Calculated properties

As2S2Se, Zn atom occupying an As lattice site (ZnAs) (site 2 of 2) in a sheet, 1 out of 8 by WC => net spin magnetization integrated over the cell 0.999 Bohr magnetons, maximum local spin moment 0.160 Bohr magnetons
Li2CoSnS4 (No. 7), Sb atom occupying a Co lattice site (SbCo), 1 out of 4 by r²SCAN => net spin magnetization integrated over the cell 8 Bohr magnetons, maximum local spin moment 2.373 Bohr magnetons
ZIS, Cd atom occupying an In lattice site (CdIn) (4-fold site) in a sheet, 1 out of 8 by r²SCAN+rVV10 (remark: doubtful: the moment doesn't fit the electron count, so bands are partly filled on this k-mesh) => net spin magnetization integrated over the cell 0.556 Bohr magnetons, maximum local spin moment 0.092 Bohr magnetons
chalcopyrite cadmium germanium phosphide (No. 122), Sc atom occupying a Cd lattice site (ScCd), 1 out of 8 by r²SCAN (remark: doubtful: the moment doesn't fit the electron count, so bands are partly filled on this k-mesh) => net spin magnetization integrated over the cell 0.752 Bohr magnetons, maximum local spin moment 0.256 Bohr magnetons
γ-magnesium orthosilicate, Mo atom occupying a Mg lattice site (MoMg), 1 out of 16 by r²SCAN => net spin magnetization integrated over the cell 2 Bohr magnetons, maximum local spin moment 1.331 Bohr magnetons
BTO (No. 38), Lu atom occupying a Ba lattice site (LuBa), 25% Lu substitution by GGA-PBEsol (remark: doubtful) => net spin magnetization integrated over the cell 0.444 Bohr magnetons, maximum local spin moment 0.090 Bohr magnetons
barium nickelate (No. 186), Be atom occupying a Ni lattice site (BeNi), 1 out of 6 by GGA-PBEsol => net spin magnetization integrated over the cell 1.997 Bohr magnetons, maximum local spin moment 0.315 Bohr magnetons
Ga3Se2S (No. 156), P atom occupying a Se lattice site (PSe) (site 4 of 4), 1 out of 12 by rVV10 (remark: doubtful) => net spin magnetization integrated over the cell 0.250 Bohr magnetons, maximum local spin moment 0.061 Bohr magnetons